ScInS3 (P63/mmc, #194)
functional: LDA
lowest q = 0 optical phonon frequency ν_opt (minus sign if imaginary): 41.00 1/cm